Task: estimate the r2SCAN meta-GGA result for amorphous SiLaScON (20.8 at.% Si, 14.6 at.% La, 3.1 at.% Sc, 47.9 at.% O and 13.5 at.% N) (remark: a learned potential made the glass).
Answer: per-atom formation energy -2.862 eV/atom

Task: estimate the r²SCAN+D3 result for amorphous Se-As-Ge (29 at.% As and 10 at.% Ge, balance Se) (remark: a learned potential made the glass).
Answer: per-atom formation energy -0.082 eV/atom

Q: What does r2SCAN meta-GGA give for amorphous SiAlTaON (18.9 at.% Si, 16.6 at.% Al, 3.1 at.% Ta, 42.9 at.% O and 18.4 at.% N) (remark: a learned potential made the glass)?
A: The per-atom formation energy is -2.361 eV/atom.

Q: What does r2SCAN meta-GGA give for amorphous SiAlScON (29.6 at.% Si, 3.5 at.% Al, 2.1 at.% Sc, 58.9 at.% O and 5.8 at.% N) (remark: a learned potential made the glass)?
A: The per-atom formation energy is -2.759 eV/atom.

Task: estimate the r2SCAN meta-GGA result for amorphous Si71La21Ti8 oxide (remark: a learned potential made the glass).
Answer: per-atom formation energy -3.104 eV/atom

Q: What does r2SCAN meta-GGA give for amorphous silicon yttrium aluminum oxide (Y/(Si+Y+Al) = 0.26, Al/(Si+Y+Al) = 0.08) (remark: a learned potential made the glass)?
A: The per-atom formation energy is -3.148 eV/atom.

Task: estimate the r²SCAN+D3 result for amorphous Te-Ge (37 at.% Ge, balance Te) (remark: a learned potential made the glass).
Answer: per-atom formation energy 0.050 eV/atom

Task: estimate the r2SCAN meta-GGA result for amorphous Si51Al30La19 oxynitride with 39% N (remark: a learned potential made the glass).
Answer: per-atom formation energy -2.360 eV/atom

Task: estimate the r²SCAN+D3 result for amorphous S-As (15 at.% As, balance S) (remark: a learned potential made the glass).
Answer: per-atom formation energy 0.020 eV/atom

Task: estimate the r2SCAN meta-GGA result for amorphous Si57Ta33Al10 oxynitride with 17% N (remark: a learned potential made the glass).
Answer: per-atom formation energy -2.552 eV/atom

Task: estimate the r2SCAN meta-GGA result for amorphous aluminum tantalum silicon oxide (Ta/(Al+Ta+Si) = 0.37, Si/(Al+Ta+Si) = 0.18) (remark: a learned potential made the glass).
Answer: per-atom formation energy -3.005 eV/atom

Q: What does r²SCAN+D3 give for amorphous Se-S-Sb-Si (21.4 at.% S, 20 at.% Sb and 19 at.% Si, balance Se) (remark: a learned potential made the glass)?
A: The per-atom formation energy is -0.357 eV/atom.

Q: What does r2SCAN meta-GGA give for amorphous MgSiON (20.7 at.% Mg, 20.7 at.% Si, 51.6 at.% O and 7 at.% N) (remark: a learned potential made the glass)?
A: The per-atom formation energy is -2.681 eV/atom.

Q: What does r2SCAN meta-GGA give for amorphous SiScON (27.2 at.% Si, 10 at.% Sc, 49.6 at.% O and 13.2 at.% N) (remark: a learned potential made the glass)?
A: The per-atom formation energy is -2.663 eV/atom.

Q: What does r2SCAN meta-GGA give for amorphous Si52Al48 oxynitride with 16% N (remark: a learned potential made the glass)?
A: The per-atom formation energy is -2.654 eV/atom.

Q: What does r2SCAN meta-GGA give for amorphous silicon yttrium magnesium oxide (Y/(Si+Y+Mg) = 0.37, Mg/(Si+Y+Mg) = 0.08) (remark: a learned potential made the glass)?
A: The per-atom formation energy is -3.252 eV/atom.